Calculated properties

With PBEsol ΔSCF on r2SCAN geometries, we obtain for an O atom (bonded to 3 Hf at 2.05 to 2.19 Å and 1 La at 2.55 Å; bonded to the added La; 4.2 Å into the monoclinic HfO2(001) from the electrode's outer plane) at La on Hf's site (2.8 Å into the monoclinic HfO2(001) from the electrode's outer plane) in a stack of monoclinic HfO2(001) between Ti3AlC(001) electrodes (remark: atoms' shifts narrowly missed their lab check; one small model of the interface; the stack's own moments are left out; the oxide's binding energies are probably too high) an O 1s CEBE (zero at E_F, scale calibrated to one measured line) of 531.68 eV.
With harmonic transition-state theory on rev-vdW-DF2, we obtain for the reaction ScBr3* + H* → ScBr2* + HBr* on Al/Sc-terminated Al3Sc(111) (remark: this method missed its lab check on barriers; no saddle, and the path may rise further) a log10 of the forward reaction rate per site in s⁻¹ at unit coverages and 200 °C of -13.0, a log10 of the forward reaction rate per site in s⁻¹ at unit coverages and 300 °C of -8.1 and a log10 of the forward reaction rate per site in s⁻¹ at unit coverages and 400 °C of -4.7.
With ωB97X-D3(BJ), we obtain for the gas-phase reaction between RhCl3 and SiH3 yielding RhCl2 and SiH3Cl by abstraction (remark: a ground state's spin is unsure) a reaction entropy ΔS_r (298 K, 1 bar) of -8.9 J/(mol K) and a zero-point energy difference (products minus reactants) of 9.3 kJ/mol.
Calculations on a pair made of a C substitutional and a F interstitial in diamond cubic Si (space group Fd-3m, no. 227) (charge -1, Cs but nearly C2v symmetry, local vibrational mode: the highest of 3) with r²SCAN yield a mode frequency (harmonic) of 665 1/cm, a vibrational wavenumber in the harmonic approximation using a cell with 64 sites and a single k point of 651 1/cm and a harmonic vibrational wavenumber after ¹²C → ¹³C isotopic substitution of the defect's C of 643 1/cm.
Calculations on the reaction Hf(NH2)Cl* → Hf(NH)Cl* + H* on Hf/N-terminated HfN(100) with rev-vdW-DF2 (remark: this method puts whole depositions too far uphill; the program warned about an electronic state) yield an energy of reaction with all species adsorbed separately of -0.29 eV.
Calculations on interstitial H in amorphous In-Ga-Zn oxide (In:Ga:Zn = 5:1:3) (168-atom sample no. 3) with HSE06 + transition-state theory with r2SCAN prefactors (remark: a learned potential made the glass; the activation energy is too high, to judge by measurements) yield a common logarithm of the defect's diffusion coefficient in cm² s⁻¹, charge state +1, 100 °C of -18.4, a common logarithm of the defect's diffusion coefficient in cm² s⁻¹, charge state +1, 200 °C of -15.0, a common logarithm of the defect's diffusion coefficient in cm² s⁻¹, charge state +1, 300 °C of -12.7 and a common logarithm of the defect's diffusion coefficient in cm² s⁻¹, charge state +1, 400 °C of -11.1.
With ωB97M-V//ωB97X-D3(BJ), we obtain for the gas-phase dissociative electron attachment e⁻ + SeEtCl → SeEt + Cl⁻ (remark: not checked against measurements) a thermodynamic threshold energy at 0 K of -0.91 eV.
Calculations on an O atom (neighbours In at 2.06 Å (which has 4 O), In at 2.16 Å (5 O), Zn at 2.16 Å (4 O), In at 2.34 Å (6 O); 2.42 Å from the defect) at an O vacancy (charge +2; the missing O was bonded to 2 In and 2 Zn; nearest metals Zn at 1.9 Å, Zn at 2.3 Å, In at 2.3 Å, In at 3.0 Å and Zn at 3.3 Å) in low-density non-crystalline InGaZnO4 (mass density 4.75 g/cm³) with r²SCAN (remark: such values missed their lab check; a learned potential made the glass; the structure isn't a minimum in HSE06; includes a lasting rearrangement of the glass) yield a ¹⁷O quadrupole coupling C_Q (eQV_zz/h) of 1.95 MHz and a quadrupolar asymmetry of 0.56.